IrOs–a-HfO₂ interface
functional: r2SCAN with HSE06 band edges
remark: a learned potential made the glass; doubtful
φBp: 3.37 eV

TiZr–a-HfO₂ interface
functional: r2SCAN with HSE06 band edges
remark: a learned potential made the glass; doubtful
φBp: 4.30 eV

AuBa–a-Al₂O₃ interface
functional: r2SCAN with HSE06 band edges
remark: a learned potential made the glass; doubtful
φBp: 5.11 eV

a-SiO₁.₂₂N₀.₅₂/4H-SiC insulator-semiconductor interface
functional: r2SCAN with hybrid band edges
remark: a learned potential made the glass
ΔEv (barrier for holes): 0.978 eV

a-Al₀.₇La₀.₃O₀.₉₁N₀.₃₉/GaN insulator-semiconductor interface
functional: r2SCAN with hybrid band edges
remark: a learned potential made the glass
ΔEv (barrier for holes): -0.162 eV

Ti–a-HfO₂ interface
functional: r2SCAN with HSE06 band edges
remark: a learned potential made the glass; doubtful
φBp: 4.33 eV

a-Mg₀.₅Si₀.₅O₀.₉₁N₀.₃₉/4H-SiC insulator-semiconductor interface
functional: r2SCAN with hybrid band edges
remark: a learned potential made the glass
ΔEv (barrier for holes): 1.11 eV

a-Zr₀.₆Al₀.₄O₁.₈/4H-SiC insulator-semiconductor interface
functional: r2SCAN with hybrid band edges
remark: a learned potential made the glass
ΔEv (barrier for holes): 2.44 eV

AlMo on amorphous HfO2
functional: r2SCAN with HSE06 band edges
remark: a learned potential made the glass; doubtful
φBp: 4.18 eV

Mg₃Sr–a-HfO₂ interface
functional: r2SCAN with HSE06 band edges
remark: a learned potential made the glass; doubtful
φBp: 4.58 eV

AlPt–a-HfO₂ interface
functional: r2SCAN with HSE06 band edges
remark: a learned potential made the glass; doubtful
φBp: 3.75 eV

Pt₃Ir–a-HfO₂ interface
functional: r2SCAN with HSE06 band edges
remark: a learned potential made the glass; doubtful
φBp: 2.88 eV

BaLa–a-HfO₂ interface
functional: r2SCAN with HSE06 band edges
remark: a learned potential made the glass; doubtful
φBp: 4.66 eV

AlLa–a-HfSiO₄ interface
functional: r2SCAN with HSE06 band edges
remark: a learned potential made the glass; doubtful
φBp: 5.13 eV

a-Ba₀.₈Sc₀.₂O₁.₁/4H-SiC insulator-semiconductor interface
functional: r2SCAN with hybrid band edges
remark: a learned potential made the glass
ΔEv (barrier for holes): 1.04 eV

Mg3Au on amorphous ZrO2
functional: r2SCAN with HSE06 band edges
remark: a learned potential made the glass; doubtful
φBp: 4.34 eV